{"compound": "SrPb2BaO4", "space_group": "Cmmm", "method": "DFT-HSE06", "shear modulus (Hill average) [GPa]": 44.65, "Young's modulus (Hill average) [GPa]": 115.0, "Poisson's ratio (Hill average)": 0.288, "longitudinal speed of sound in a polycrystal [km/s]": 4.337, "transverse speed of sound in a polycrystal [km/s]": 2.366, "elastic Debye temperature [K]": 298.1}
{"compound": "YbPd4Pt", "space_group": "Cmmm", "method": "DFT-r2SCAN", "volume [Å³ per atom]": 17.7}